Computed values

the reaction CH3OH* → CH3O* + H* on Si-terminated tetragonal WSi2(112) / optB88-vdW//rev-vdW-DF2 (remark: not checked against measurements) / reaction energy E_rxn, non-interacting separate adsorbates -1.51 eV
amorphous InGaZnO4 of low density (5.53 g/cm³), O atom (bonded to 1 In, 1 Ga and 2 Zn at 1.84 to 2.15 Å), defect-free, quenched sample 3 / HSE06 on r2SCAN geometries (remark: such values missed their lab check; a learned potential made the glass; the sign means little, as η is near 1) / C_Q(¹⁷O) 2.75 MHz
CNC(CH2)NC/Ru(0001) adsorption system / r2SCAN+rVV10//rev-vdW-DF2 (remark: the same calculation in rev-vdW-DF2 missed its lab check) / formation energy relative to CH4(g), NH3(g) and H2(g) 5.84 eV
loss of one H atom from adsorbed SiHF3 to the surface, forming SiF3* and H*, on Si-terminated Mo3Si(110) / harmonic transition-state theory on r2SCAN+rVV10//rev-vdW-DF2 (remark: the same calculation in rev-vdW-DF2 missed its lab check on barriers) / log10 of the rate constant of the forward reaction in s⁻¹ at 200 °C 12.3 / log10 of the rate constant of the forward reaction in s⁻¹ at 300 °C 12.6 / log10 of the rate constant of the forward reaction in s⁻¹ at 400 °C 12.8 / log10 kb (s⁻¹ per site, unit coverages) at 300 °C 13.1 / reactive sticking coefficient at 300 °C (log10) 0.0
gas-phase addition reaction of RuOF4 with BH3 giving RuH(BH2O)F4 / ωB97X-V (remark: spin-contaminated; a species has a lower, rearranged form) / internuclear distance R(B-H) of the ruptured bond in the reaction product 5.19 angstrom / product Mayer bond order for the broken boron–hydrogen bond 0.00 / length of the new ruthenium–hydrogen bond in the reaction product 1.55 angstrom / Mayer bond order between the newly bonded Ru and H atoms in the product 0.93 / length of the new boron–oxygen bond in the reaction product 1.28 angstrom / Mayer bond order between the newly bonded B and O atoms in the product 1.63
amorphous oxide with a metal composition of In:Ga:Zn = 1:3:6, O atom (neighbours Zn at 1.91 Å (which has 3 O), Zn at 1.97 Å (4 O), Zn at 2.17 Å (4 O), In at 2.18 Å (5 O); 1.92 Å from the defect) at an O vacancy holding one H (charge 0; as H on metal; the missing O was bonded to 1 In and 2 Zn; nearest metals Zn at 1.8 Å, In at 2.2 Å, Zn at 2.5 Å, Zn at 2.8 Å and Zn at 3.0 Å) / LAK on r2SCAN geometries (remark: not checked against measurements; a learned potential made the glass; it may ionize in a larger cell; this form is never the stable one in HSE06) / A_iso(¹⁷O) -82.0 MHz / ¹⁷O HFC tensor principal value of least magnitude -67.0 MHz / ¹⁷O hyperfine principal value (intermediate in magnitude) -67.0 MHz / largest-magnitude principal value of the ¹⁷O hyperfine tensor -111 MHz
a regular Hf-O bond near the interface of amorphous HfO2 on amorphous InGa3Zn2O8, 3.0 Å into the amorphous HfO2 from interface 1, total charge 0, reaction: Hf-O + H2O → Hf-OH + H-O / DFT-r2SCAN (remark: one path at one site in one model; may include a change elsewhere in the stack; the products have a lower arrangement; not checked against measurements) / ΔEFS vs. neutral site + H2O(g) 0.38 eV
model SiOCH: methylated a-SiO2, 2.8 Si-CH3 nm⁻², 1.4 OH nm⁻², reaction [C4H9O3P]H* + HfCl4 → [C4H9O3P]HfCl3* + HCl at a full inhibitor layer of butylphosphonic acid (bound by BuPO3H2 + OH* → PC4H10O3* + H2O; 0.7 per nm²), in-plane cell area 1.45 nm² / optB88-vdW//r2SCAN+rVV10 (remark: not checked against measurements; a chelated product may be lower; one patch of a glass that a learned potential made; the slab may have a lower form) / overall reaction energy, separated reactants to separated products -0.41 eV